PBEsol on r²SCAN geometries run on GaN (gallium nitride) in #186, recoil event initiated on the gallium sublattice, WZ, 4 bonds to N, 192-atom cell, 0 K, knock-on ≈3° off [000-1], 69° from head-on with a bonded atom, impact parameter b = 0.2 Å to N 3.2 Å ahead, E_PKA = 51.4 eV, single run (remark: not checked against measurements) finished: highest potential energy of any trajectory frame, referenced to the ideal crystal = 38.12 eV
PBEsol on HSE06 geometries run on rutile (titanium dioxide), Ru-on-Ti substitution (RuTi), charge +3, spin 1/2, about Cs symmetry, nucleus: Ti with 6 O at 1.84 to 2.11 Å, 3.09 Å from the atom with the most spin, mean of 2 alike finished: local spin population from Voronoi analysis = 0.018 electrons
r²SCAN on r²SCAN+rVV10 geometries run on clean Si(111)-(2×2) adatom–rest-atom surface, Cl atom (bonded to Si of the surface) of reacted SiMe3Cl (split into C3H9Si (on Si) and Cl (on Si)), areal coverage of 0.65 per square nanometer (remark: the real surface's full reconstruction is left out; other products may be lower) finished: Q_Bader of Cl (ground state) = -0.76 e, Cl Bader charge (core-hole state, incl. hole charge) = -0.04 e, adsorbate Bader electron gain in the core-hole state (overstates charge transfer) = 0.25
r2SCAN run on cubic calcium fluoride, H–vacancy defect pair (H_i–Vac_F), charge 0, Td symmetry, local vibrational mode: the only one, 3-fold degenerate (remark: the H fills the vacancy) finished: proportion of the vibrational mode's kinetic energy localised on the hydrogen of the defect = 0.98
RPBE on rescaled r²SCAN geometries run on Nb3Al (triniobium aluminide) in #223, self-supporting film (orientation (100), thickness 0.98 nm), 7-atomic-layer film at 300 K, mixed Al–Nb termination at each surface, current flow along the less conducting <100> direction in the film plane (remark: not checked against measurements; functionals differ widely on its moments) finished: G_ball/W = 5.51 G₀/nm, ballistic conductance per unit cross-sectional area = 0.434 ×10¹⁵ S/m², ballistic conductance per unit area relative to bulk = 0.452, fraction of bulk conductivity at the same constant scattering time = 0.305, majority-spin ballistic conductance fraction G_maj/(G_maj + G_min) = 51 %
HSE06 run on InAl3P4 in #215, Re-on-Al substitution (ReAl), ordered alloy finished: minimum stable charge state = -1 e
HSE06 on r²SCAN+rVV10 geometries run on layered hexagonal GaN co-doped with 8.33 cat% Be and 8.33 cat% Hf, held flat, stress-free, Ga40Be4Hf4N48 SQS supercell, one configuration (remark: not checked against measurements) finished: energy referenced to the wurtzite polymorph = 362.8 meV per formula unit
DD-RSH-CAM run on InN (indium nitride), Pd interstitial defect (Pd_i) (remark: a lower state may be missing; a further charge may be stable; this method missed its lab check) finished: q_max (stable charge states) = 2 e, minimum stable charge state = 0.00 e
RPBE//rev-vdW-DF2 run on reaction Rh(acac)(cod)* → Rh(acac)* + cod* on Rh(211) precovered with 7.3 CO per nm², 1.78 nm² cell, acac: acetylacetonate, cod: 1,5-cyclooctadiene (remark: DFT didn't follow the whole path; the reactant is unbound in this method, so this means little) finished: activation energy from the adsorbed reactant = 3.63 eV
r²SCAN on HSE06 geometries run on monoclinic zirconia, H–Al defect pair (H_i–Al_Zr), charge -1, spin 1/2, about C1 symmetry, nucleus: Zr with 7 O at 2.07 to 2.32 Å, 3.32 Å from the atom with the most spin (remark: hardly checked against measurements for such a metal; this charge is never the stable one; the orbital term is left out, and may be large; the isotropic part lacks core polarization; in a test radical the isotropic part was over 25% off the all-electron value) finished: ⁹¹Zr anisotropic hyperfine coupling constant b (A∥ = a + 2b) = -2.01 MHz
r²SCAN+rVV10 run on bare rutile SnO2(110), etch step *SnF + HF(g) → *SnF-F + H (on 1 O) (HF splitting its H-F bond; once the site has reacted with 1 HF), 1.29 nm² cell (remark: sensitive to the slab's thickness; charges from the smooth valence density) finished: total Bader charge Q of the gas-derived atoms in the TS structure = -0.07 e, net charge of the gas-derived atoms from Bader analysis of the adsorbed product state = -0.04 e
RPBE//rev-vdW-DF2 run on the reaction Ni(EtCp)2(g) + 3 Al(N(CH3)2)3(g) → NiAl3(s) + 23/2 C2H2(g) + 9 HCN(g) + 20 H2(g) (remark: this method missed its lab check, putting depositions too far uphill) finished: ΔE_rxn (electronic) = 43.01 eV, ΔG at 200 °C with each gas at 1 bar = 12.19 eV, ΔG at 300 °C with each gas at 1 bar = 6.99 eV, ΔG at 400 °C with each gas at 1 bar = 1.73 eV
PBEsol on r²SCAN+rVV10 geometries run on a free-standing (001) film of 6 cation layers cut from tetragonal (P42/nmc) Hf0.5Zr0.5O2, indexed on a 3.6 × 3.6 × 5.2 Å cell, Hf and Zr in alternate planes, at -1.5% biaxial strain, bare (remark: not checked against measurements; it may have no barrier to the lower form; only metastable) finished: surface energy γ (mean of both faces, relative to the equally strained crystal) = 1.36 J m⁻², total energy referenced to the zero-strain bulk monoclinic phase (space group P21/c) = 483.0 meV per cation, magnitude of the vacuum-level offset between the two faces = 0.00 eV
r2SCAN run on amorphous indium gallium zinc oxide with an atomic ratio of In:Ga:Zn = 2:3:1, Ga atom (bonded to 4 O; to 5 O without the defect; 2.06 Å from the defect) at an O vacancy holding one H (charge +1; as H on metal; the missing O was bonded to 1 In, 1 Ga and 2 Zn; nearest metals Zn at 1.9 Å, Zn at 2.0 Å, Ga at 2.1 Å, In at 2.4 Å and In at 3.3 Å) (remark: not checked against measurements; a learned potential made the glass; without the cell's charged background, about 0.2 eV higher per unit of positive charge; with the core hole its sign may differ) finished: initial-state Ga 1s core-level shift (CLS) from the mean Ga binding energy in the defect-free film = 0.50 eV, initial-state ΔBE(Ga 1s) vs. the same atom without the defect = 0.27 eV
r²SCAN ΔSCF on r²SCAN+rVV10 geometries run on Ir(111), with a quarter layer of O in fcc hollows (2×2), Mo atom (in Cl4Mo; bonded to 4 Cl, and to O and 2 Ir of the surface) of reacted MoCl5 (split into Cl4Mo (on Ir and O) and Cl (on Ir)), coverage 0.98 per nm² (remark: its lab check passed, but had no case like this; its calibration, in a metal, may not carry over; other products may be lower; less sure for a transition metal in a compound) finished: Mo 3d5/2 BE (vs. E_F, one-point calibration to experiment) = 229.42 eV
TASK run on As vacancy near the Al2O3/cation-terminated In0.5Ga0.5As(001) interface, interface 1 (Al2O3 on the upper cation-terminated (001) face of In0.5Ga0.5As), 2.0 Å into In0.5Ga0.5As, bonded to 2 Ga + 2 In (remark: one site in one model; includes a wider rearrangement of the stack; not converged with the cell's size; the same calculation in HSE06 missed its lab check) finished: defect effective U parameter centered on charge state -2 = -0.75 eV